Be2SiO4 (I-42d) was studied in diffusion Monte Carlo on cohesion (with LDA's fixed nodes), where its cohesive energy by diffusion Monte Carlo equals 6.20 eV per atom.